Compound; Space group; System; Method; Bulk modulus B [GPa]
Au3Cu2; R-3m; on the lattice of Pd3Cu2; PET-OMAD-S (machine-learned potential); 292
rhombohedral Hg3ZnSe2Te2; R3m; -; Stillinger-Weber (force field); 48
monoclinic Ta2Mo5; C2/m; -; PBEsol; 261
Fe4CoNi15; P4/mmm; -; MEAM (force field); 187
tetragonal Ta5Mo3; P4/mmm; -; EAM (force field); 210
Fe2CoNi8; C2/m; -; SevenNet-l3i5 (machine-learned potential); 169
orthorhombic Sc5AsS4; Immm; -; r2SCAN; 102
ZrSn2O6; P-31m; -; r2SCAN; 202
hexagonal CoNiMn2; P-6m2; at the lattice parameters of CoNiPt2; MACE-MPA-0 (machine-learned potential); 49
trigonal CsZnInCl6; P312; -; r2SCAN; 20
FeAlSn; I4mm; on the lattice of FeAlGe; SevenNet-0 (machine-learned potential); 317
tetragonal ZnSc2GeN4; I-42m; -; PBEsol; 154
Ru2NiPtSi2; P4/mmm; -; SevenNet-l3i5 (machine-learned potential); 255
Hf2ZrTaO8; Pmm2; -; MACE-MPA-0 (machine-learned potential); 120
Ca2CdO3; P-3m1; -; PBEsol; 124
ScInSe3; P21/m; -; PBEsol; 38
tetragonal MgCdY6Zn4; P4/mmm; -; PBEsol; 60
Ca2Sc3Se6; C2/m; -; MACE-MPA-0 (machine-learned potential); 46
MoNi3; Pmmm; -; HSE06; 243
kotulskite (PdTe); P63/mmc; -; PET-OMAD-S (machine-learned potential); 109
hexagonal FePdNi; P-6m2; -; EAM (force field); 147
Mn3FeHg2Al2; Fmmm; on the lattice of Mn3FeZn2Al2; PBEsol; 248
tetragonal SrCaTe4; P4/nbm; -; PET-OMat-S (machine-learned potential); 34
monoclinic Cu2GeS3; Cm; atomic ordering with Cm symmetry; PET-MAD-S 1.6 (machine-learned potential); 73
Fe4PdAl5; P4/mmm; -; MACE-MPA-0 (machine-learned potential); 146
rhombohedral Cu2TeBr6; R-3; -; MACE-MPA-0+D3(BJ) (machine-learned potential); 18
tetragonal KHg4Bi3; P4/mmm; -; PET-OMat-S (machine-learned potential); 31
cubic MnNi3S4; P-43m; -; r2SCAN; 75
hexagonal Hf4ZnGaN2; P-6m2; -; PET-OMAD-S (machine-learned potential); 150
tetragonal MgY3Ga2; P4/mmm; -; HSE06; 59
trigonal VWMn4; P-3m1; at the lattice parameters of NbWMn4; MACE-MPA-0 (machine-learned potential); 158
rhombohedral Ca4Ag3Ge; R-3m; -; SevenNet-l3i5 (machine-learned potential); 39